Task: estimate the r2SCAN meta-GGA result for Mg2PdSi2 (P4/mbm).
Answer: real dielectric function ε$_{1}$(633 nm) 18 and optical dielectric constant (imaginary part, 633 nm) 21

Task: estimate the r2SCAN+rVV10 result for Cu$_{2}$AlGeTe$_{4}$ (I$\bar{4}$2m, #121).
Answer: real dielectric function ε$_{1}$(633 nm) 7.2 and optical dielectric constant (imaginary part, 633 nm) 5.4

Q: What does r2SCAN meta-GGA give for CaScSn (P4/nmm)?
A: The real dielectric function ε$_{1}$(633 nm) is 5.7 and the optical dielectric constant (imaginary part, 633 nm) is 17.

Q: What does r2SCAN meta-GGA give for YSc2MgIn4 (R-3m)?
A: The real dielectric function ε$_{1}$(633 nm) is -3.1 and the optical dielectric constant (imaginary part, 633 nm) is 22.

Task: estimate the r2SCAN meta-GGA result for LaNiIrAs2 (P4/nmm).
Answer: real dielectric function ε$_{1}$(633 nm) 0.23 and optical dielectric constant (imaginary part, 633 nm) 9.9

Q: What does r2SCAN meta-GGA give for LaAuGe3 (I4mm)?
A: The real dielectric function ε$_{1}$(633 nm) is -8.0 and the optical dielectric constant (imaginary part, 633 nm) is 35.

Q: What does r2SCAN meta-GGA give for La$_{2}$CuAl (Imm2, #44)?
A: The real dielectric function ε$_{1}$(633 nm) is -7.1 and the optical dielectric constant (imaginary part, 633 nm) is 20.

Task: estimate the r2SCAN meta-GGA result for Sc$_{8}$C$_{2}$N$_{3}$ (C2/m, #12).
Answer: real dielectric function ε$_{1}$(633 nm) 6.4 and optical dielectric constant (imaginary part, 633 nm) 12